[DFT (r2SCAN)] Sn₂V₃Ta₃ [R32], Sn-119 Mossbauer data: tin isomer shift referenced to SnO₂ or CaSnO₃ = 1.35 mm/s, Sn Mössbauer ΔEQ = -0.09 mm/s, Vzz at the Sn nucleus = 1.06 ×10²¹ V/m², (Vxx − Vyy)/Vzz at the Sn site = 0.31
[DFT (r2SCAN)] SnPt₆Ba₂B [R3̄m], Sn-119 Mossbauer data: tin isomer shift referenced to SnO₂ or CaSnO₃ = 1.50 mm/s, Sn Mössbauer ΔEQ = 1.50 mm/s, Vzz at the Sn nucleus = -18.1 ×10²¹ V/m², (Vxx − Vyy)/Vzz at the Sn site = 0.00
[DFT (r2SCAN)] ordered RhSn₀.₂₅Ge₀.₇₅ [Pm], Sn-119 Mossbauer data: tin isomer shift referenced to SnO₂ or CaSnO₃ = 1.72 mm/s, Sn Mössbauer ΔEQ = 0.93 mm/s, Vzz at the Sn nucleus = -11.1 ×10²¹ V/m², (Vxx − Vyy)/Vzz at the Sn site = 0.28
[DFT (r2SCAN)] SnYbF₆ [R3̄], Sn-119 Mossbauer data: tin isomer shift referenced to SnO₂ or CaSnO₃ = 0.46 mm/s, Sn Mössbauer ΔEQ = 0.02 mm/s, Vzz at the Sn nucleus = -0.21 ×10²¹ V/m², (Vxx − Vyy)/Vzz at the Sn site = 0.03